[HSE] BN [No. 216], Mg atom occupying a B lattice site (MgB), charge +1, spin 1, about C3v symmetry, nucleus: B with 4 N at 1.56 to 1.57 Å, 2.77 Å from the atom with the most spin, mean of 3 alike (remark: probably depends on the cell's size): nuclear quadrupole coupling constant of ¹¹B = -0.11 MHz, Voronoi spin population of the atom = -0.003 electrons, s-orbital spin population in the atom's PAW sphere = -0.001 electrons, spin-up minus spin-down p occupation in the atom's PAW sphere = -0.003 electrons